Computed values

With r2SCAN+rVV10, we obtain for the band of the antisymmetric C-H stretch of CH3 bonded to Si (6 modes per cell) at the reacting site before the step O-SiMe3* + Si2Cl6 → O-Si(SiCl3)Cl2* + SiMe3Cl (earlier: SiMe3(NMe2) binds at O-H and loses NMe2 as HNMe2; SiCl3 = trichlorosilyl) on α-cristobalite SiO$_2$(101) surface with 4.9 single silanol groups per nm² (in-plane cell area of 1.6 nm²) (remark: such values missed their lab check in r2SCAN+rVV10) a harmonic band position averaged over modes with intensities as weights of 3094 1/cm, a Morse-estimated fundamental ν$_{01}$ of 2968 1/cm and a harmonic frequency of the deuterated isotopologue (D replacing H) of 2288 1/cm.